First-principles data

Compound & System & Functional & Remark & Result \\
\hline
(11-21)[1-100] symmetric tilt grain boundary in hcp Ti & uniaxial strain along the GB normal at 0 K with no lateral strain, 36-site bicrystal supercell, shortest dimension 5.1 Å, 13 Å between GBs, E_cut = 520 eV, zero strain at the clean bicrystal length, positive in tension & DFT (r2SCAN) & a lower structure of the boundary may exist; the cell's two boundaries interact & axial stress at an applied strain of 18% 16.9 GPa; axial stress at an applied strain of 21% 17.7 GPa; axial stress at an applied strain of 24% 18.5 GPa; axial stress at an applied strain of 24.75% 18.7 GPa; axial stress at an applied strain of 25.5% 17.6 GPa; axial stress at an applied strain of 27% 17.0 GPa \\
defect-free fcc Cu & stretched perpendicular to the (-1-15) plane at 0 K, zero lateral and shear strain, smallest unit cell, which cannot slip, positive values tensile & DFT (r2SCAN) & - & axial stress at an applied strain of 33.75% 24.6 GPa; axial stress at an applied strain of 34.5% 24.6 GPa; axial stress at an applied strain of 36% 24.5 GPa; axial stress at an applied strain of 39% 24.3 GPa; axial stress at an applied strain of 42% 23.8 GPa \\